m-HfO2, magnesium on the hafnium site paired with niobium on the hafnium site | hybrid DFT (HSE06) | binding energy of the complex (Mg_Hf^2- + Nb_Hf^+ -> (Mg_Hf–Nb_Hf)^-, > 0 is attractive): 0.65 eV | binding energy of the complex (Mg_Hf^2- + Nb_Hf^0 -> (Mg_Hf–Nb_Hf)^2-, > 0 is attractive): 0.12 eV | binding energy of the complex (Mg_Hf^2- + Nb_Hf^- -> (Mg_Hf–Nb_Hf)^3-, > 0 is attractive): -0.39 eV
monoclinic ZrO2, gallium on the zirconium site paired with yttrium on the zirconium site | hybrid DFT (HSE06) (remark: the host may rearrange around Ga_Zr–Y_Zr(0)) | binding energy of the complex (neutral defects, > 0 is attractive): 1.66 eV
HfZrO4 (Pc), Al on Zr's site next to Y on Hf's site, an ordered alloy | PBE0 | binding energy of the complex (Al_Zr^0 + Y_Hf^0 -> (Al_Zr–Y_Hf)^0, > 0 is attractive): 1.34 eV | binding energy of the complex (Al_Zr^- + Y_Hf^- -> (Al_Zr–Y_Hf)^2-, > 0 is attractive): -0.01 eV
low quartz (SiO2), gallium on the silicon site paired with a sodium interstitial defect | hybrid DFT (HSE06) | binding energy of the complex (Fermi level at the valence band maximum, > 0 is attractive): 0.22 eV | binding energy of the complex (Fermi level in the middle of the gap, > 0 is attractive): 1.24 eV | binding energy of the complex (neutral defects, > 0 is attractive): 7.25 eV
wurtzite GaN, germanium on the gallium site paired with germanium on the gallium site | hybrid DFT (HSE06) | binding energy of the complex (Fermi level at the valence band maximum, > 0 is attractive): -0.51 eV | binding energy of the complex (Fermi level in the middle of the gap, > 0 is attractive): -0.51 eV | binding energy of the complex (Fermi level at the conduction band minimum, > 0 is attractive): -0.51 eV | binding energy of the complex (neutral defects, > 0 is attractive): -0.51 eV
β-Ga2O3 (C2/m), gallium–oxygen divacancy | hybrid DFT (HSE06) (remark: v_Ga–v_O can rearrange into a lower defect; the host may rearrange around v_Ga(-2); v_Ga can rearrange into a lower defect) | binding energy of the complex (v_Ga^2- + v_O^2+ -> (v_Ga–v_O)^0, > 0 is attractive): 3.24 eV
corundum (Al2O3), carbon on the aluminum site paired with carbon on the aluminum site | hybrid DFT (HSE06) | binding energy of the complex (C_Al^2+ + C_Al^2+ -> (C_Al–C_Al)^4+, > 0 is attractive): 0.56 eV | binding energy of the complex (C_Al^+ + C_Al^2+ -> (C_Al–C_Al)^3+, > 0 is attractive): 1.10 eV | binding energy of the complex (C_Al^+ + C_Al^+ -> (C_Al–C_Al)^2+, > 0 is attractive): 1.45 eV | binding energy of the complex (C_Al^- + C_Al^- -> (C_Al–C_Al)^2-, > 0 is attractive): 4.61 eV